Computed values

tantalum antimonide Ta5Sb (Cmmm, no. 65) | SCAN (remark: doubtful: it includes the strain energy of another functional's geometry) | energy relative to the P2/m phase 1.45 meV/atom
CoAsO4 (C2/m) | mBEEF (remark: doubtful: it includes the strain energy of another functional's geometry) | energy relative to the P2/m phase 0.23 meV/atom